1. potassium tantalate (space group Pm-3m), Ra replacing K, 1 in 8: r2SCAN meta-GGA cell length a 4.010 Å, average nearest-neighbor distance at the 12-coordinate dopant site 2.840 Å, per-atom volume change ΔV/V_0 1.527 %
2. ordered W0.5Mo0.5S2, vanadium replacing Mo in a sheet, 1 in 6: HSE06 hybrid DFT calculated largest E_g near the Fermi energy 1.890 eV, calculated HOMO-LUMO gap 0.000 eV
3. Zr8N7 (space group C2/m): r2SCAN meta-GGA cell length a 11.25 Å, length of lattice vector b 6.499 Å, c lattice constant 5.617 Å
4. Y6As5Bi(010) slab (space group C2/m), 6.2 Å film: HSE06 hybrid DFT electronic density of states near the Fermi level (within about 0.2 eV) 0.264 states/eV per atom